formula  space group  system  method  remark  result
O vacancy near the o-Hf0.5Zr0.5O2(100)/a-Al2O3 interface  -  0.7 Å into the amorphous Al2O3 from interface 1, total charge +1, reaction: H in the O vacancy → the vacancy + H on a nearby anion  r2SCAN + transition-state theory with a kT/h prefactor  one path at one site in one model; not checked against measurements  common logarithm of the forward rate coefficient in s⁻¹, with zero-point correction, at 125 °C -32.4; common logarithm of the forward rate coefficient in s⁻¹, with zero-point correction, at 400 °C -13.7; log10 of the ZPE-corrected reverse rate constant in s⁻¹ at 125 °C 10.0; log10 of the ZPE-corrected reverse rate constant in s⁻¹ at 400 °C 11.4
Ar–Zn pair (neutral atoms, isolated)  -  positive sign corresponds to δ+ on Zn, lowest electronic state obtained  scalar-relativistic r2SCAN  -  electric dipole moment μ(r = 1.1 Å) -3.65 D; electric dipole moment μ(r = 1.2 Å) -4.13 D; electric dipole moment μ(r = 1.3 Å) -4.45 D; electric dipole moment μ(r = 1.4 Å) -4.63 D; electric dipole moment μ(r = 1.5 Å) -4.68 D; electric dipole moment μ(r = 1.6 Å) -4.61 D
Ti(CH3CH(CH3)OH)(CH3CH(CH3)O)3(NH) adsorbed on N/Ti-terminated TiN(100)  -  -  RPBE//rev-vdW-DF2  the same calculation in rev-vdW-DF2 missed its lab check  formation energy referenced to solid Ti and gas-phase CH4, H2O, NH3 and H2 7.19 eV
bare Mo(110) surface  -  reaction Hf(NMe2)4 → Hf(NMe2)3* + NMe2* (Hf(NMe2)4 = tetrakis(dimethylamido)hafnium) at a full inhibitor layer of acetylacetone (enol) (bound by Hacac → C5H7O2* + ½ H2; 3.3 per nm²), less one molecule per cell,, supercell area of 1.54 nm²  r2SCAN+rVV10  not checked against measurements  reaction energy to the adsorbed products, relative to the separated reactants -0.81 eV
diamond cubic silicon  Fd-3m  complex formed by C in an interstitial position and H in an interstitial position, charge 0, spin 1/2, about C1 symmetry, nucleus: Si with 4 Si at 2.37 to 2.44 Å, 3.34 Å from the atom with the most spin  PBEsol on HSE06 geometries  -  net unpaired spin inside the atomic Voronoi polyhedron 0.037 electrons
MgF2 (110)  -  reaction Mg* + 2 F* + 2 HCOOH(g) → Mg vacancy + Mg(HCOO)2(g) + 2 HF(g) at a top Mg atom (originally bonded to 5 F), cell area 1.58 nm²  r2SCAN+rVV10  this method missed its lab check on which materials etch  overall reaction energy, normalized per atom removed 5.31 eV
Be-doped wurtzite AlN with 6.25% cation substitution and compensating N vacancies on 2.08% of N sites  -  zero external stress, single Al45Be3N47 SQS cell, concerted ferroelectric switching via layered hexagonal geometry  HSE06 on r2SCAN+rVV10 geometries  not checked against measurements  ΔEsw (switching barrier) 185.8 meV per formula unit
layered hexagonal AlN co-doped with 12.5 cat% Ca and 12.5 cat% Si, held flat  -  zero stress, one Al36Ca6Si6N48 special quasirandom structure (SQS)  HSE06 on r2SCAN+rVV10 geometries  not checked against measurements  relative energy with respect to the wurtzite phase 271.5 meV per formula unit
ordered Hf0.5Zr0.5O2  Pc  F dopant on an O site, polar orthorhombic phase, Hf and Zr in alternate (001) planes, charge 0, spin 1/2, on the O site with 1 Hf and 2 Zr at a mean 2.11 Å, about C1 symmetry, nucleus: Zr with 6 O at 2.11 to 2.39 Å and 1 F at 2.20 Å, with the most spin  DD-PBE0 on HSE06 geometries  not checked against measurements  CQ(⁹¹Zr) 24.6 MHz
4H-silicon carbide  -  Zr dopant on a C site, Wyckoff 2a site, 4-fold coordinated by Si, mean neighbour distance 1.89 Å  DFT (r2SCAN)  the spin is unsure  m_loc(Zr), q = +3, PAW-sphere projection 0.28 Bohr magnetons; m_loc(Zr), q = +1, PAW-sphere projection 0.47 Bohr magnetons; m_loc(Zr), q = -1, PAW-sphere projection 0.43 Bohr magnetons
gaseous SnCl2(acac)  -  name: (acetylacetonato)dichlorotin  ωB97M-V//ωB97X-D3(BJ)  not checked against measurements  EA_ad 3.42 eV
bare Ru(10-10) surface  -  reaction H2 → H* + H*, supercell area 0.92 nm², p_gas = 10 Pa  transition-state theory on r2SCAN+rVV10  this method missed its lab check on barriers; assumes that the H is carried off; no saddle was found; r2SCAN+rVV10's magnetism here may be an artefact; the adsorbed molecule has a nearly broken bond  log₁₀ of the net reaction rate per surface site (s⁻¹) at 150 °C, side reactions ignored 5.3; log₁₀ of the net reaction rate per surface site (s⁻¹) at 250 °C, side reactions ignored 5.2; log₁₀ of the net reaction rate per surface site (s⁻¹) at 350 °C, side reactions ignored 5.2; log₁₀ of the net reaction rate per surface site (s⁻¹) at 450 °C, side reactions ignored 5.1
the second transition state in the aqueous cleavage of the Si-O bond of Si(CH3)3-OSi(OH)3 (a cluster model of a silylated oxide or low-k film) by HF  -  3 further explicit waters, etchant at 1 mol/L, associative path; at this point: Si-O breaks and 2 H transfers  ωB97M-V/SMD//B3LYP-D4  -  WBI of the Si–O bond to the leaving group 0.40; partial charge on the central Si from IAO population analysis 1.54 e; intrinsic atomic orbital (IAO) charge of the departing oxygen -1.01 e
Ir(111) surface with a 1/4 ML (2×2) oxygen overlayer in fcc hollow sites  -  C atom (bonded to H, 2 C and Ru, and to Ir of the surface) of intact adsorbed RuCp2, at a coverage of 0.98/nm²  r2SCAN+rVV10  partly dissociated, with a bond stretched by over 18%  C–H bond length 1.29 Å; r(C-C) 1.47 Å; C–Ru bond length 2.19 Å; length of the C-Ir bond to the substrate 2.10 Å; vertical position with respect to the top non-H surface atom prior to adsorption 1.0 Å
InGaZnO4 (amorphous)  -  Ga atom (bonded to 4 O at 1.83 to 1.87 Å), defect-free, melt-quenched sample 7  HSE06 on r2SCAN geometries  such values missed their lab check; a learned potential made the glass  gallium-71 quadrupolar coupling C_Q -13.1 MHz
a shorted capacitor of polar (Pca21) Hf0.5Zr0.5O2 (111) between Ru(0001) electrodes  -  6 cation planes thick, ordered alloy, hcp Ru strained to fit the film, abrupt single-domain model, polarization counted from cubic fluorite, with 1/2 O added for each outermost cation at its top interface, polarized toward the top interface  r2SCAN+rVV10  not checked against measurements; includes any change in the interface's reconstruction  relative formation energy ΔEf (stoichiometric interface as zero, O2 reservoir at 0 K, uncorrected) -3.28 eV per O added